Rb2PuO2Cl4 in C2/m by r2SCAN+rVV10 → electron effective mass m* 19.00 m0
Y2Ni2Al3 in C2/m by r²SCAN → total magnetic moment per atom 0.10 μB per atom
Ba₃Ni₂Zn₄ in C2/m by r²SCAN → spectral extent of optical hyperbolicity 0.00 eV, avg. Im ε_inter for λ from 800 to 2500 nm 34
Mn₃OF₅ in C2/m by r2SCAN+U → m*h,b 4.4 m0, mh* (6° from c) 4.6 m0, m* of holes at 6° from the normal to (100) 49 m0
SrNiSi in P2₁/c by r²SCAN → 4d-projected local density of states at the Fermi level per eV per strontium atom 0.27, 3d-projected local density of states at the Fermi level per eV per nickel atom 0.36, 3p-projected local density of states at the Fermi level per eV per silicon atom 0.38
Ba₂VOF₆ in Cc by r2SCAN+U shifted to the HSE06 gap → energy at which direct absorption first reaches 1 per micrometre 5.82 eV, computed blueshift of the absorption onset from the bandgap 2.30 eV, energy at which direct absorption first reaches 10 per micrometre 6.14 eV, α_dir(589 nm) 0.00 per μm, ideal solar conversion efficiency of a 0.5 micron thick PV cell without phonon-assisted absorption 0.1 %
KO4H4F in Pbca by r2SCAN shifted to the HSE06 gap → long-wavelength limit of the optical refractive index n∞ 1.46, ε∞ 2.12, 589 nm refractive index 1.46, optical birefringence (λ → ∞) 0.075, optical birefringence at 589 nm 0.077, reciprocal dispersive power 92
ordered Hf₀.₇₅Ti₀.₂₅Al₂ in R3m by r²SCAN → number of 5d electrons per hafnium atom in filled states 3.2, centroid of the occupied Hf 5d PDOS (EF = 0) -2.03 eV, number of 3d electrons per titanium atom in filled states 2.9, centroid of the occupied Ti 3d PDOS (EF = 0) -1.32 eV, number of 3p electrons per aluminum atom in filled states 2.3, centroid of the occupied Al 3p PDOS (EF = 0) -4.08 eV
Sc₆FeBi₂ in P6̄2m by r²SCAN → average Bader volume of Sc 14.4 Å^3, average Bader volume of Fe 38.2 Å^3, average Bader volume of Bi 41.4 Å^3
CsRbSe in Pnma by r2SCAN + SOC → VB spin splitting 0.00 meV, linear spin-splitting coefficient for holes 0.00 eV Å, spin-orbit-induced spin splitting in the conduction band 0.00 meV, linear spin-splitting coefficient of the conduction band 0.00 eV Å
CoTiF₆ in C2/m by r2SCAN+U → valence-band separation Ev1 − Ev2 within the VBM spin channel 0.02 eV
BaTiIrO₆ in P312 by r²SCAN → second-order elastic constant C11 190 GPa, second-order elastic constant C12 97.8 GPa, second-order elastic constant C13 60.4 GPa, second-order elastic constant C33 113 GPa, second-order elastic constant C44 33.6 GPa, second-order elastic constant C15 -16.9 GPa